{"formula": "SnZrGeSi₃N₈", "sg": "R3m", "xc": "DFT (PBEsol)", "remark": "doubtful", "average high-frequency dielectric constant": 7.648, "n_∞ (orientational average)": 2.766}
{"formula": "zinc-blende beryllium monosulfide", "sg": "F-43m", "case": "neutral Be-site vacancy, cell size N_atoms = 54", "xc": "r²SCAN+D3(BJ)-ATM", "net spin magnetisation per cell [Bohr magnetons]": 2, "largest local spin magnetic moment μ_spin [Bohr magnetons]": 0.199}
{"formula": "In₆P₃As₂Sb", "sg": "P3m1", "case": "Sn incorporated on the As sublattice (site 2 of 2), 1/6 substitution", "xc": "DFT (PBE)", "remark": "doubtful: it includes the strain energy of another functional's geometry", "energy of substitution [eV]": 1.29}
{"formula": "Sc2SeS2", "case": "sheet", "xc": "DFT (PBE)", "remark": "doubtful", "ionization potential [eV]": 6.50}
{"formula": "ZrNCl (zirconium chloronitride)", "case": "S incorporated on the Cl sublattice in a sheet, 1/8 substitution", "xc": "MACE-MPA-0 (machine-learned potential)", "energy of substitution [eV]": 1.88}
{"formula": "W2Mo2Se5Te3", "sg": "Cm", "xc": "HSE06@PBE", "calculated widest gap in the density of states around E_F [eV]": 1.197, "calculated HOMO-LUMO energy gap ΔE_HL [eV]": 1.197}
{"formula": "cubic tripotassium antimonide", "case": "(110) surface, 14.5 Å slab", "xc": "DFT-LDA", "mean nearest-neighbour distance [angstrom]": 3.431, "vertical distance between the film's topmost and bottommost nuclei [angstrom]": 12.46, "separation of the closest pair of atoms [angstrom]": 3.286}
{"formula": "MnP-type WP", "sg": "Pnma", "case": "neutral W vacancy, 32-atom cell", "xc": "DFT (PBE)", "electronic density of states near the Fermi level (within about 0.4 eV) [states/eV per atom]": 0.471}
{"formula": "niobium tungsten carbide Nb₃WC₄", "sg": "Pm-3m", "xc": "PET-MAD-S 1.6 (machine-learned potential)", "shear modulus (VRH average) [GPa]": 138.5, "modulus of elasticity (Hill average) [GPa]": 356.2, "mixing enthalpy with respect to Fm-3m NbC and Fm-3m WC [meV per atom]": -7.213}
{"formula": "SnGeSi", "sg": "C2/m", "case": "(100) surface, H-passivated thin film, t = 12.4 Å", "xc": "DFT (PBE)", "remark": "doubtful: it includes the strain energy of another functional's geometry", "surface energy referenced to the bulk and molecular H₂ [J/m²]": 0.317}
{"formula": "zirconium tin selenide ZrSnSe₄", "sg": "C2/m", "xc": "PBE+D3(BJ)", "volume per atom [Å3/atom]": 25.2}
{"formula": "titanium tantalum niobium silicide Ti₂TaNbSi₄", "sg": "Pmm2", "xc": "r²SCAN+SOC", "electronic density of states near the Fermi level (within about 0.4 eV) [states/eV per atom]": 0.465}